Computed values

Compound  Symmetry  Case  Method  Remark  Result
MgCd3S2Se2  R3m  at 4.5 GPa  r2SCAN  -  volume 25 Å³ per atom
trigonal intermetallic Ru2Ni  P-3m1  (0001) biaxial strain, ε = +2.4%  HSE06  -  calculated band gap 0.0 eV
rhombohedral hafnium niobium tin sulfide HfNbSnS6  R3  -  rVV10  without LO-TO splitting  top optical phonon 338 cm⁻¹
NiAuIn  Imma  -  PBEsol  -  longitudinal speed of sound in a polycrystal 4.027 km/s; transverse speed of sound in a polycrystal 2.094 km/s; elastic Debye temperature 266.4 K